zinc-blende Si₀.₅Ge₀.₅, manganese dopant on a silicon site, an ordered alloy, charge +1, spin 1, about Td symmetry, nucleus: Si with 4 Ge at 2.40 Å, 6.79 Å from the atom with the most spin, mean of 12 alike
functional: r2SCAN on HSE06 geometries
remark: may be spin-contaminated
spin-up minus spin-down electron count in the atom's Voronoi cell: -0.004 electrons

4H-SiC, platinum dopant on a silicon site, 4H polytype, charge -1, spin 3/2, on the hexagonal site of Si, about C3v symmetry, nucleus: C with 4 Si at 1.87 to 1.90 Å, 4.8 Å from the atom with the most spin, mean of 3 alike
functional: r2SCAN on HSE06 geometries
spin-up minus spin-down electron count in the atom's Voronoi cell: 0.017 electrons

hexagonal La₂O₃, nickel dopant on a lanthanum site, charge +1, spin 2, about Cs symmetry, nucleus: La with 7 O at 2.37 to 2.76 Å, 3.93 Å from the atom with the most spin, mean of 2 alike
functional: r2SCAN on HSE06 geometries
remark: a lower, rearranged state exists
spin-up minus spin-down electron count in the atom's Voronoi cell: 0.005 electrons

α-Al2O3 (R-3c), Ir on Al's site, charge -1, spin 1/2, about C1 symmetry, nucleus: Ir with 6 O at 2.04 to 2.27 Å, part of the defect and with the most spin
functional: r2SCAN on HSE06 geometries
spin-up minus spin-down electron count in the atom's Voronoi cell: 0.714 electrons

baddeleyite-type HfO₂, strontium dopant on a hafnium site paired with a tantalum dopant on a hafnium site, charge 0, spin 1/2, about C1 symmetry, nucleus: Hf with 7 O at 2.03 to 2.27 Å, 3.89 Å from the atom with the most spin
functional: HSE
spin-up minus spin-down electron count in the atom's Voronoi cell: 0.006 electrons
p-projected spin magnetization within the atom's PAW sphere: 0.001 electrons
d contribution to the site's PAW-sphere spin magnetisation: 0.003 electrons

ZB InP, carbon dopant on a phosphorus site paired with antisite phosphorus on the indium sublattice, charge 0, spin 1/2, about Cs symmetry, nucleus: P with 1 P at 2.37 Å and 3 In at 2.60 to 2.67 Å, 3.8 Å from the atom with the most spin, mean of 2 alike
functional: HSE
spin-up minus spin-down electron count in the atom's Voronoi cell: 0.085 electrons
s contribution to the site's PAW-sphere spin magnetisation: 0.009 electrons
p-projected spin magnetization within the atom's PAW sphere: 0.034 electrons
d contribution to the site's PAW-sphere spin magnetisation: 0.002 electrons

ordered Hf₀.₅Zr₀.₅O₂ (Pc), fluorine dopant on an oxygen site paired with a tantalum dopant on a hafnium site, polar orthorhombic phase, Hf and Zr in alternate (001) planes, charge -1, spin 1/2, on the O site with 2 Hf and 2 Zr at a mean 2.19 Å, about C1 symmetry, nucleus: Ta with 6 O at 1.99 to 2.42 Å and 1 Zr at 2.91 Å, part of the defect and with the most spin
functional: DD-PBE0 on HSE06 geometries
remark: this charge is never the stable one
spin-up minus spin-down electron count in the atom's Voronoi cell: 0.563 electrons

w-AlN, calcium dopant on an aluminum site paired with a zirconium dopant on an aluminum site, charge -1, spin 1/2, about Cs symmetry, nucleus: Al with 4 N at 1.84 to 1.90 Å, 3.21 Å from the atom with the most spin, mean of 2 alike
functional: DD-PBE0 on HSE06 geometries
spin-up minus spin-down electron count in the atom's Voronoi cell: 0.011 electrons

diamond cubic Si, substitutional platinum impurity paired with a substitutional antimony impurity, charge 0, spin 1/2, about Cs symmetry, nucleus: Pt with 3 Si at 2.30 to 2.33 Å and 1 Sb at 2.55 Å, part of the defect and with the most spin
functional: PBEsol on HSE06 geometries
spin-up minus spin-down electron count in the atom's Voronoi cell: 0.169 electrons

zinc-blende GaP (F-43m), Cd on Ga's site next to Cd on Ga's site, charge -1, spin 1/2, about C2v symmetry, nucleus: Cd with 4 P at 2.48 to 2.52 Å, part of the defect, 2.52 Å from the atom with the most spin, mean of 2 alike
functional: HSE
spin-up minus spin-down electron count in the atom's Voronoi cell: 0.038 electrons
s contribution to the site's PAW-sphere spin magnetisation: -0.005 electrons
p-projected spin magnetization within the atom's PAW sphere: 0.019 electrons
d contribution to the site's PAW-sphere spin magnetisation: 0.017 electrons
Nf↑ − Nf↓ in the atom's PAW sphere: 0.001 electrons

rutile TiO2 (P42/mnm), Ir on Ti's site, charge +2, spin 3/2, about D2h symmetry, nucleus: Ti with 6 O at 1.93 to 2.06 Å, 3.63 Å from the atom with the most spin, mean of 4 alike
functional: PBEsol on HSE06 geometries
spin-up minus spin-down electron count in the atom's Voronoi cell: 0.007 electrons

beta-Si3N4 (P63/m), Bi on Si's site, charge 0, spin 1/2, about Cs symmetry, nucleus: Si with 4 N at 1.69 to 1.76 Å, 3.97 Å from the atom with the most spin
functional: r2SCAN on HSE06 geometries
remark: this charge is never the stable one
spin-up minus spin-down electron count in the atom's Voronoi cell: 0.005 electrons

wurtzite GaN (P6₃mc), rhodium dopant on a gallium site, charge 0, spin 1, about C3v symmetry, nucleus: Ga with 4 N at 1.94 to 1.96 Å, 3.22 Å from the atom with the most spin, mean of 3 alike
functional: HSE
spin-up minus spin-down electron count in the atom's Voronoi cell: 0.005 electrons
s contribution to the site's PAW-sphere spin magnetisation: 0.002 electrons
p-projected spin magnetization within the atom's PAW sphere: 0.004 electrons

cubic Y₂O₃, aluminum dopant on an yttrium site paired with a hafnium dopant on an yttrium site, charge 0, spin 1/2, on the Y site with 6 O at a mean 2.28 Å and the Y site with 6 O at a mean 2.28 Å, about C1 symmetry, nucleus: Y with 6 O at 2.26 to 2.35 Å, 3.8 Å from the atom with the most spin
functional: DD-PBE0 on HSE06 geometries
spin-up minus spin-down electron count in the atom's Voronoi cell: 0.121 electrons

cubic GaAs, antisite gallium on the arsenic sublattice paired with antisite gallium on the arsenic sublattice, charge -1, spin 1/2, about C1 symmetry, nucleus: As with 4 Ga at 2.45 to 2.49 Å, 4.14 Å from the atom with the most spin
functional: PBEsol on HSE06 geometries
remark: sensitive to the k-mesh
spin-up minus spin-down electron count in the atom's Voronoi cell: 0.036 electrons

alpha-quartz SiO2 (P3221), Hf on Si's site next to Mg on Si's site, charge -1, spin 1/2, about C1 symmetry, nucleus: Si with 4 O at 1.61 to 1.62 Å, 3.14 Å from the atom with the most spin
functional: HSE
remark: HSE06, which gave the structure, may spread the hole too far
spin-up minus spin-down electron count in the atom's Voronoi cell: 0.000 electrons

sinoite (Si₂N₂O), boron dopant on a silicon site paired with antisite nitrogen on the oxygen sublattice, charge 0, spin 1, about C1 symmetry, nucleus: Si with 4 N at 1.70 to 1.80 Å, 1.8 Å from the atom with the most spin
functional: HSE
spin-up minus spin-down electron count in the atom's Voronoi cell: 0.005 electrons
s contribution to the site's PAW-sphere spin magnetisation: -0.005 electrons
p-projected spin magnetization within the atom's PAW sphere: -0.014 electrons
d contribution to the site's PAW-sphere spin magnetisation: 0.008 electrons